amorphous InGaZnO4 of low density (4.75 g/cm³), Zn atom (bonded to 4 O at 1.89 to 1.96 Å), defect-free, quenched sample 5 | r2SCAN (remark: such values missed their lab check; a learned potential made the glass) | ⁶⁷Zn NQCC (C_Q): 9.8 MHz | asymmetry parameter of the nuclear quadrupole interaction: 0.42
amorphous In-Zn oxide (In:Zn = 1:3), Zn atom (bonded to 4 O; 3.65 Å from the defect) at an O vacancy (charge +2; the missing O was bonded to 3 In and 1 Zn; nearest metals Zn at 1.7 Å, In at 2.6 Å, In at 2.7 Å, In at 2.8 Å and Zn at 3.2 Å) | HSE06 on r2SCAN geometries (remark: such values missed their lab check; a learned potential made the glass; includes a lasting rearrangement of the glass; the sign means little, as η is near 1) | ⁶⁷Zn NQCC (C_Q): -16.0 MHz